First-principles data

the gas-phase protolysis RhCp(CO)2 + HBr → RhBr(CO)2 + CpH was studied in ωB97X-D3(BJ), where its R_Rh–C (reacting bond in reactant 1) equals 2.23 Å, its Rh–C Mayer bond order in the first reactant (reacting bond) equals 1.68, its Hirshfeld atomic charge on rhodium in reactant 1 equals 0.21 e, its second reactant's reacting H–Br bond length equals 1.42 Å and its H–Br Mayer bond order in the second reactant (reacting bond) equals 0.99. the ligand-exchange pathway from Rh(CH2CHCH2)(CO)2 + In(CH3)3 to Rh(CH3)(CO)2 + In(CH2CHCH2)(CH3)2 in the gas phase was studied in ωB97X-D3(BJ), where its R_Rh–C (reacting bond in reactant 1) equals 2.17 Å, its Rh–C Mayer bond order in the first reactant (reacting bond) equals 1.51, its Hirshfeld atomic charge on rhodium in reactant 1 equals 0.16 e, its second reactant's reacting In–C bond length equals 2.15 Å, its In–C Mayer bond order in the second reactant (reacting bond) equals 1.03 and its Hirshfeld charge on In in the second reactant equals 0.60 e.